Computed values

When Ba-site Ca in Ba2MgOSr (P4/mmm) (1 in every 12 substituted) is calculated with r²SCAN+rVV10, the DOS within ~0.4 eV of EF is 0.726 states/eV per atom.

We ran HISS+SOC on Ge substituting for C in Si2CN4 (Aea2) (1 in 4) and found that its calculated largest energy gap near the Fermi level is 4.968 eV and its calculated energy of the lowest unoccupied state relative to the highest occupied state is 4.968 eV.

We ran DFT-HSE06 on a (101)-oriented surface of Al3Ni2Ru (P4/mmm) (5.6 Å thick film) (remark: doubtful: it includes the strain energy of another functional's geometry) and found that its γ_surf is 2.61 J/m².

When O-site Se in rutile vanadium dioxide (P4_2/mnm) (doped with 12.5% selenium) is calculated with DFT-r2SCAN, the DOS within ~0.4 eV of EF is 0.271 states/eV per atom, the spin polarisation of the electronic states near the Fermi level is 99.55 %, the total spin moment ms of the cell is 4 μB and the largest local spin magnetic moment μ_spin is 1.122 μB.

When Ta-site Ag (6-fold site) in B2Ta3 (P4/mbm) (1 in every 24 substituted) is calculated with DFT-r2SCAN, the DOS within ~0.4 eV of EF is 0.292 states/eV per atom.

We ran MVS on a neutral C interstitial defect in Co2NiPt (P4/mmm) (calculated in a cell of 32 atoms) and found that its DOS within ~0.4 eV of EF is 0.916 states/eV per atom, its spin polarisation of the electronic states near the Fermi level is -74.58 %, its total spin moment ms of the cell is 40.01 μB and its largest local spin magnetic moment μ_spin is 2.049 μB.

When InPd2SbBi (C2/m) is calculated with DFT-PBEsol, the formation enthalpy is -0.35 eV per atom.

We ran HSE06+D3 on ordered Al0.75In0.25Se (Cm) and found that its calculated energy band gap is 1.97 eV.

We ran MACE-MPA-0 (machine-learned potential) on VB3 (C2/m) and found that its incompressibility is 299 GPa.

When Au8Ga2Sb (C2/m) is calculated with rev-vdW-DF2 (remark: doubtful: it includes the strain energy of another functional's geometry), the formation enthalpy is -0.02 eV per atom.

When Pb substituting for Ta in Ta2AlC MAX phase (P63/mmc) (1 in 16) is calculated with DFT-r2SCAN, the DOS within ~0.4 eV of EF is 0.327 states/eV per atom.

We ran DFT-r2SCAN on a (110)-oriented surface of germanium ditelluride (GeTe2) (I-42d) (16.4 Å thick film) (remark: doubtful: it includes the strain energy of another functional's geometry) and found that its γ_surf is 0.41 J/m².

When W-site Hf in Cr2NbW (P4/mmm) (1 in every 8 substituted) is calculated with SevenNet-l3i5 (machine-learned potential), the substitution energy is 0.33 eV.

We ran DFT-r2SCAN on LaMo11Ir4 (P1) (middle pair) (remark: doubtful: the cells may differ in a second way, such as a distortion that only some of them made, so their differences needn't come from the stated change) and found that its DOS within ~0.4 eV of EF is 0.950 states/eV per atom and its pair interaction energy E_int (negative values indicate attraction) is -1.442 eV.

When GeHfMnRh (F-43m) is calculated with DFT-HSE06, the lattice constant a is 6.133 Å, the crystal density is 11.78 g/cc, the average nearest-neighbour interatomic distance is 2.655 Å and the avg. distance from Hf to its 8 NNs is 2.655 Å.

We ran LAK on an ultrathin sheet of molybdenum ditelluride (MoTe2) and found that its electron affinity χ is 3.81 eV.

When GaLa2Si5 (Amm2) is calculated with DFT-PBEsol, the formation enthalpy is -0.51 eV per atom.

When NbSb4V (Cm) is calculated with optB88-vdW, the DOS within ~0.4 eV of EF is 0.355 states/eV per atom.

We ran HISS on a (100)-oriented surface of RuSiY (P4/nmm) (18.7 Å thick film) and found that its workfunction is 3.69 eV.

We ran SevenNet-0 (machine-learned potential) on Ru-site vanadium in marcasite-type ruthenium dinitride (1 in every 8 substituted) and found that its substitution energy is -2.17 eV.

We ran DFT-HSE06 on neutral interstitial Sc in Sc3Se (Pnma) (calculated in a cell of 32 atoms) and found that its DOS within ~0.4 eV of EF is 0.615 states/eV per atom.

When a neutral P vacancy defect in PRbS3 (Immm) (calculated in a cell of 40 atoms) is calculated with DFT-HSE06, the avg. 1NN radial relaxation around the defect (+ outward, − inward) is -0.362 Å and the largest host-atom relaxation distance is 1.721 Å.

When the (001) surface of Ir4Rh3 (I4/mmm) (13.3 Å film) is calculated with DFT (LDA), the workfunction is 5.10 eV.

When As-site C (site 3 of 4) in Al3As4Ga4Sb3 (P1) (1 in every 8 substituted) is calculated with DFT-r2SCAN, the lattice constant a is 4.037 Å, the lattice parameter b is 9.220 Å, the cell length c is 10.11 Å, the average distance from the dopant site to its 4 nearest neighbors is 2.040 Å and the change in cell volume per atom is -4.476 %.